First-principles data

Formula & Space group & Case & Theory & Density of states within about 0.4 eV of the Fermi level [states/eV per atom] \\
\hline
trigonal K$_{3}$Ta$_{2}$PbO$_{9}$ & P$\bar{3}$m1 & neutral O vacancy defect (next to 1 Pb and 1 Ta), 30 atoms/cell & r2SCAN & 0.001 \\
hexagonal ordered Ta$_{0.5}$Nb$_{1.5}$CN & P$\bar{6}$m2 & - & r2SCAN+SOC & 0.367 \\
cubic NbFe$_{2}$In & Fm$\bar{3}$m & neutral antisite In on the Nb sublattice, 32 atoms/cell & LDA & 0.907 \\
fluorite-type CoSi2 & Fm-3m & Mg substituting for Si, 1 in 16 & PBEsol & 0.435 \\
C54 titanium disilicide & Fddd & Cd on the Si site, Cd doping level: 6.25% & HSE06 & 0.335 \\
monoclinic In$_{2}$GaTe$_{3}$ & C2/m & - & r2SCAN & 0.403 \\
hexagonal MoPt$_{3}$Ni$_{3}$ & P6$_{3}$/m & Pd on the Ni site, 1-in-12 replacement & PBEsol & 0.985 \\
hexagonal pentacopper silicide (Cu$_{5}$Si) & P$\bar{6}$2m & neutral Si vacancy defect, 36 atoms/cell & PBEsol & 0.306 \\
NiAs-type SnCu & - & - & r2SCAN+D3(BJ) & 0.316 \\
tetragonal Hf$_{3}$Ge$_{2}$ & P4/mbm & Ag on the Hf site (4-fold site), 1-in-18 replacement & PBEsol & 0.571 \\
Nb2V2C3 & R3m & Mn substituting for Nb (6-fold site), 1 in 8 & HSE06 & 0.332 \\
RhPtPdSn & Pmmm & neutral Sn-on-Rh antisite, 32-atom cell & r2SCAN+SOC & 0.528 \\